According to MACE-MPA-0 (machine-learned potential), V₆PN₂ (No. 162) (remark: without LO-TO splitting) has a top zone-centre optical mode of 513 1/cm. At the SCAN level, NaAg₄Bi₂ (No. 166) shows a calculated energy band gap of 0.00 eV. At the SevenNet-l3i5 (machine-learned potential) level, Ti6GaSn (P-6m2) shows a bulk modulus K of 120 GPa. According to SevenNet-0 (machine-learned potential), In₂GaAlO₆ (No. 146) has an elastic stiffness coefficient c44 of 57.51 GPa, a ν_H of 0.310, a longitudinal wave velocity of the polycrystalline aggregate of 6.237 km s⁻¹, a polycrystalline shear wave velocity of 3.272 km s⁻¹ and a Debye characteristic temperature from elastic data of 488.9 K. At the PBE+D3(BJ) level, epsilon-InSe (No. 187) shows a cell volume per atom of 29.3 Å³ per atom. At the BLYP level, NiAl₄ (No. 166) shows a cell volume per atom of 15.8 Å³ per atom. At the DFT-PBEsol level, SiO₂ (No. 46) shows a lattice constant a of 9.853 Å, a b of 8.622 Å, a length of lattice vector c of 5.144 Å, a crystallographic density D_x of 1.827 g/cm³, an average nearest-neighbor distance ⟨d_NN⟩ of 1.616 Å and a shortest O nearest-neighbour distance of 1.609 Å. Measurements on SiO2 (amorphous, fused quartz) find a density of 2200 kg/m³ (298 K). According to DFT-PBE, lacunar spinel Mo₄AlS₈ (No. 216) (-0.75% biaxial strain in the (001) plane) has a net magnetic moment μ of 0.00 μ_B/atom.